{"formula": "RbFeO6Cl", "sg": "P312", "xc": "MACE-MPA-0 (machine-learned potential)", "lowest optical phonon at the zone centre (negative if imaginary) [cm⁻¹]": 52.93}
{"formula": "Co2Pt2IrAl", "sg": "P4mm", "case": "on the lattice of Co2Pt2NiAl", "xc": "PBEsol", "lowest optical phonon at the zone centre (negative if imaginary) [cm⁻¹]": 85.31}
{"formula": "ZrSi2C3", "sg": "Imm2", "case": "+3% uniaxial strain along [010], other dimensions held", "xc": "HSE06", "lowest optical phonon at the zone centre (negative if imaginary) [cm⁻¹]": 177.7}
{"formula": "AlBNAs", "sg": "R3m", "xc": "PBEsol", "lowest optical phonon at the zone centre (negative if imaginary) [cm⁻¹]": 151.4}
{"formula": "La3YSc4S12", "sg": "Pm", "xc": "PBEsol", "lowest optical phonon at the zone centre (negative if imaginary) [cm⁻¹]": 50.21, "mean electronic relative permittivity": 8.468, "long-wavelength refractive index (mean over directions)": 2.910}
{"formula": "Hf3PtS3Se5", "sg": "P3m1", "case": "-2% biaxial strain in the (0001) plane", "xc": "r2SCAN+rVV10", "lowest optical phonon at the zone centre (negative if imaginary) [cm⁻¹]": 16.26}
{"formula": "barium titanium sulfide", "sg": "R-3c", "xc": "MACE-MPA-0 (machine-learned potential)", "lowest optical phonon at the zone centre (negative if imaginary) [cm⁻¹]": -154.9}
{"formula": "Zn2Al2Se3Te2", "sg": "P-3m1", "xc": "LDA+U", "lowest optical phonon at the zone centre (negative if imaginary) [cm⁻¹]": -89.99}